First-principles data

At the r²SCAN level, SnSb2Te4 (R-3m) (remark: doubtful: it includes the strain energy of another functional's geometry) shows a formation energy of -0.17 eV atom⁻¹. As measured, it has a formation enthalpy of -143.6 kJ/mol, or -0.2126 eV/atom (298 K, EMF measurements). At the GGA-PBE level, AlAs2In2Sb (Imm2) shows a formation energy of -0.23 eV atom⁻¹. According to PET-OMat-S (machine-learned potential), ordered TaGe0.5Si1.5 (Amm2) has a formation energy of -0.32 eV atom⁻¹. According to GGA-PBEsol, ordered NbAs0.75P0.25 (C2) has a formation energy of -0.83 eV atom⁻¹.